Compound & Symmetry & Case & Method & Remark & Result & experiment \\
\hline
IrNiGe2 (iridium nickel germanide) & Pmc21 & neutral Ge vacancy (next to 2 Ge, 2 Ir and 4 Ni), simulation box of 32 atoms & HSE & - & N(E) within ~0.4 eV of E_F 0.296 states/eV per atom & - \\
La3Rh2In3 intermetallic & P-1 & - & HSE & - & N(E) within ~0.4 eV of E_F 0.427 states/eV per atom & - \\
Y2RhPd intermetallic & Fm-3m & (110) surface, film 4.8 angstroms in thickness & GGA-PBEsol & doubtful & N(E) within ~0.2 eV of E_F 0.522 states/eV per atom & - \\
Cd2SSe & Pmm2 & - & HSE & - & theoretical largest E_g near the Fermi energy 1.697 eV; theoretical HOMO-LUMO energy gap ΔE_HL 1.697 eV & - \\
Au5Zn2 & C2/c & (001) surface, 3.7 Å film & GGA-PBEsol & - & N(E) within ~0.2 eV of E_F 0.322 states/eV per atom & - \\
CdSn4Se5 & I4/m & (100) surface, 9.3 Å film & HSE & - & theoretical VBM–CBM gap 1.02 eV & - \\
Ba2Au3SnSb4 & C222 & Ca substituting for Ba, 1 in 6 & AM05 & - & N(E) within ~0.4 eV of E_F 0.331 states/eV per atom & - \\
Ir2MnTe6 (iridium manganese telluride) & - & slab cut parallel to the (010) plane, roughly 8 angstroms thick, using the ordered phase's crystallographic axes & LDA & - & total magnetic moment per atom 0.26 μ_B/atom & - \\
DyRh2Si2 (dysprosium rhodium silicide) & I4/mmm & (100) surface, film 4.0 angstroms in thickness & PBEsol+DMFT & - & max. long-lived d moment (PM state) 0.050 Bohr magnetons; max. d-shell μ_inst 1.140 Bohr magnetons; mass enhancement m*/m 1.036 & - \\
Mg2ZnS2Se & Cmc21 & (110) surface, 6.0 Å film & r²SCAN & - & surface energy per unit area 0.53 J m⁻² & - \\
Zr2WSi2 (zirconium tungsten silicide) & P4/mbm & (100) surface, film 10.0 angstroms in thickness & HSE & - & theoretical VBM–CBM gap 0.00 eV & - \\
Au3Cu intermetallic & P63/mmc & (10-11) surface, film 10.1 angstroms in thickness & r²SCAN & - & theoretical VBM–CBM gap 0.00 eV & bulk Au3Cu (ordered L1_2, Pm-3m): band gap 0 eV (metallic, no gap) \\
La5Ag2In intermetallic & I4/mcm & neutral interstitial La, 32-atom cell, μ_i = μ_i(pure element) & r2SCAN+SOC & doubtful: it includes the strain energy of another functional's geometry & formation enthalpy 1.02 eV & - \\
CaPtPdAl2 intermetallic & P4/nmm & neutral Al on the Pt site, 40-atom cell, μ_i = μ_i(pure element) & optB86b-vdW & doubtful: it includes the strain energy of another functional's geometry & formation enthalpy 2.38 eV & - \\
Ba2Au3Zn4Sn intermetallic & P-4m2 & neutral Zn vacancy (site 3 of 3), simulation box of 30 atoms & r²SCAN & - & N(E) within ~0.4 eV of E_F 0.484 states/eV per atom & - \\
(010)-oriented Bi3SbSc4 surface & P2/c & film 8.3 angstroms in thickness & TASK & - & N(E) within ~0.2 eV of E_F 0.129 states/eV per atom & - \\
(010)-oriented CdCu2Se3SiTe surface & Cm & film 4.1 angstroms in thickness & HSE & - & E_vac − E_VBM 5.96 eV & - \\
W4Mn intermetallic & I4/m & (100) surface, film 10.3 angstroms in thickness & HISS & - & N(E) within ~0.2 eV of E_F 0.399 states/eV per atom; degree of spin polarisation around E_F 8.24 %; highest spin moment of any atom 4.208 Bohr magnetons & - \\
CuAuIn4 & I422 & - & r2SCAN+SOC & - & N(E) within ~0.4 eV of E_F 0.330 states/eV per atom & - \\
MoRh2Al intermetallic & P4/mmm & - & MACE-MPA-0 (machine-learned potential) & - & bulk modulus B_0 244 GPa & - \\
Y3PdIn2Al3 intermetallic & P31m & neutral Pd on the Y site, 27-atom cell, μ_i = μ_i(pure element) & HSE & doubtful: it includes the strain energy of another functional's geometry & formation enthalpy 1.93 eV & - \\
WMo3P6As2 & Cm & Si substituting for P (site 2 of 6), 1 in 18 & optB88-vdW & - & N(E) within ~0.4 eV of E_F 0.224 states/eV per atom & - \\
HfTiN2 & R-3m & (11-20) surface, 7.7 Å film & HSE & doubtful: it includes the strain energy of another functional's geometry & surface energy per unit area 2.87 J m⁻² & - \\
Sr6Sn2O (strontium tin oxide) & P21/c & neutral Sr on the Sn site, 36-atom cell, μ_i = μ_i(pure element) & BEEF-vdW & doubtful: it includes the strain energy of another functional's geometry & formation enthalpy 4.24 eV & - \\